Tl2Ca2PuO6 (space group C2/m) by DFT-r2SCAN -> distance between the nearest plutonium and oxygen atoms 2.04 angstrom, distance between the nearest calcium and oxygen atoms 2.36 angstrom, distance between the nearest thallium and oxygen atoms 2.73 angstrom
C15H11BrO3S (space group P-1) by r2SCAN+rVV10 -> distance between the nearest carbon and hydrogen atoms 1.08 angstrom, nearest-neighbour C–C distance 1.37 angstrom, distance between the nearest carbon and oxygen atoms 1.37 angstrom, distance between the nearest oxygen and sulfur atoms 1.44 angstrom, distance between the nearest carbon and bromine atoms 1.86 angstrom
Ni$_7$SbP$_2$ (space group I4/mmm, no. 139) by DFT-r2SCAN -> distance between the nearest nickel and phosphorus atoms 2.22 angstrom, distance between the nearest nickel and antimony atoms 2.61 angstrom
Zr$_6$NiSn$_2$ (space group P$\bar{6}$2m, no. 189) by DFT-r2SCAN -> distance between the nearest zirconium and nickel atoms 2.62 angstrom, distance between the nearest zirconium and tin atoms 3.01 angstrom